First-principles data

zinc-blende GeSi [#216], Ca at the Ge position (Ca_Ge), ordered structure, charge state -2, off-center Ca by hybrid DFT (HSE06) (remark: from a small supercell, whose images affect the defect strongly) → distance from Ca to Si (the 3 nearest Si among the neighbors of Ca and of its starting site) 2.81 Å, stretching force constant between Ca and Si (the 3 nearest Si among the neighbors of Ca and of its starting site) 4.8 eV/Å², distance from Ca to Si (the 4th nearest Si among the neighbors of Ca and of its starting site) 2.86 Å, stretching force constant between Ca and Si (the 4th nearest Si among the neighbors of Ca and of its starting site) 4.2 eV/Å²
3C-SiC, Ca at the C position (Ca_C), spin-1/2 defect with net charge +3, Ca in an off-center position by DFT (PBEsol) (remark: from a small supercell, whose images affect the defect strongly) → distance from Ca to Si (the 2 nearest Si among the neighbors of Ca and of its starting site) 2.42 Å, stretching force constant between Ca and Si (the 2 nearest Si among the neighbors of Ca and of its starting site) 11.0 eV/Å², distance from Ca to C (the 4 nearest C among the neighbors of Ca and of its starting site) 2.53 Å, stretching force constant between Ca and C (the 4 nearest C among the neighbors of Ca and of its starting site) 1.8 eV/Å², distance from Ca to Si (the 3rd to 4th nearest Si among the neighbors of Ca and of its starting site) 2.73 Å, stretching force constant between Ca and Si (the 3rd to 4th nearest Si among the neighbors of Ca and of its starting site) 5.7 eV/Å²